| Crystal | Theory | Remark | Result |
|---|---|---|---|
| gas-phase reaction SnH3(NEtMe) → SnH3 + NEtMe | ωB97M(2)//PBE0-D3(BJ) | not checked against measurements | bond dissociation enthalpy at 298 K 256.8 kJ/mol |
| gas-phase reaction Ti(SMe)4 → Ti(SMe)3 + SMe | ωB97M-V//PBE0-D3(BJ) | not checked against measurements; unsure, as CCSD(T) disagrees | bond dissociation enthalpy at 298 K 265.0 kJ/mol; Gibbs energy of reaction at 298 K and 1 bar 217 kJ/mol; Gibbs energy of reaction at 500 K and 1 bar 182 kJ/mol; Gibbs energy of reaction at 700 K and 1 bar 146 kJ/mol |